compound  space group  system  theory  near-Fermi-level density of states (DOS, window half-width ≈ 0.2 eV) [states/eV per atom]  E_strained − E_unstrained [meV/atom]  shear component of the stress tensor [GPa]
PbGe₇  Pmm2, no. 25  +1.5% shear strain between [100] and [010]  DFT (PBEsol)  0.080  0.449  0.387